Compound	Space group	System	Method	Remark	top zone-centre optical mode [cm⁻¹]
rhombohedral Pb2Sn2SeTe3	R3m	+1% biaxial strain in the (0001) plane, other dimensions held	MACE-MPA-0 (machine-learned potential)	without LO-TO splitting	148
tetragonal YLaRu2Sn2	P4mm	-	MACE-MPA-0 (machine-learned potential)	without LO-TO splitting	183
cubic Mn2FeSn	F-43m	-	DFT (r2SCAN)	without LO-TO splitting	171
monoclinic AgAl5	C2/m	-	hybrid DFT (HSE06)	without LO-TO splitting	306
TiRh3	Pm-3m	+1.5% uniaxial strain along [111]	hybrid DFT (HSE06)	without LO-TO splitting	241
tetragonal Y4ZnSi3	P4/mmm	-	PET-OMat-S (machine-learned potential)	without LO-TO splitting	279
tetragonal In2GaP2As	I-4m2	-1.5% biaxial strain in the (001) plane	DFT (r2SCAN)	without LO-TO splitting	345
orthorhombic KLiO	Cmce	+2.25% shear strain between [100] and [010]	DFT-PBEsol	without LO-TO splitting	672
tetragonal NaAgCdGeSe4	I-4	+1% uniaxial strain along [100], other dimensions held	PET-MAD-S 1.6 (machine-learned potential)	without LO-TO splitting	262
tetragonal La2AsTe	P4/mmm	-	DFT (r2SCAN)	without LO-TO splitting	172
tetragonal TaPt4	I4/m	-	DFT (r2SCAN)	without LO-TO splitting	152
trigonal CsNaHgF6	P3m1	-	DFT (r2SCAN)	without LO-TO splitting	464